Crystal	Case	Theory	Remark	Mg doping energy relative to NaCl-structure MgO as reactant and monoclinic ZrO2 as product [eV per Mg]
slab model of the orthorhombic Pca21 ZrO2 (001) surface (free-standing, 6 cation layers)	polar axis along c, 1×2 supercell (53 Å²) with 2 OH⁻ adsorbed on the positive surface and 2 H⁺ on the negative surface, 1 Mg substituting for Zr and 1 oxygen vacancy, dopants in the outermost cation layer of the negative polar surface	one-shot HSE06 on r2SCAN+rVV10 orbitals and geometries	not checked against measurements	-0.120